{"compound": "orthorhombic Cr₄Nb₄CN₃", "space_group": "#38", "method": "LDA", "D(E) averaged from about 0.4 eV below to about 0.4 eV above EF [states/eV per atom]": 0.423}
{"compound": "tetragonal In₂AgAu₉", "space_group": "#123", "system": "neutral interstitial In (Inᵢ), 24 atoms per supercell", "method": "LDA", "D(E) averaged from about 0.4 eV below to about 0.4 eV above EF [states/eV per atom]": 0.314}
{"compound": "hexagonal In₃Hf₅", "space_group": "#193", "system": "substitutional Zr on the Hf site (Zr_Hf) (8-fold site), 1/20 substitution", "method": "MS0", "D(E) averaged from about 0.4 eV below to about 0.4 eV above EF [states/eV per atom]": 0.839}
{"compound": "monoclinic Bi₃Ce₂Li₆As", "space_group": "#8", "method": "r2SCAN", "D(E) averaged from about 0.4 eV below to about 0.4 eV above EF [states/eV per atom]": 1.174, "spin polarization near EF [%]": 91.89, "maximum local spin moment [μB]": 0.892}